| Crystal | Symmetry | Theory | Result |
|---|---|---|---|
| cubic LiBiTe2 (lithium bismuth telluride) | Fd-3m, #227 | r2SCAN+rVV10 | energy of formation -0.60 eV per atom |
| orthorhombic ThNi3Pt2 intermetallic | Amm2, #38 | DFT-r2SCAN | net moment 0.24 μB per atom |
| tetragonal palladium tetrafluoride | I-4, #82 | DFT-r2SCAN | net moment 0.00 μB per atom |
| orthorhombic RaSrTh2O6 (radium strontium thorium oxide) | Pmn2_1, #31 | DFT-r2SCAN | calculated least direct gap 4.34 eV |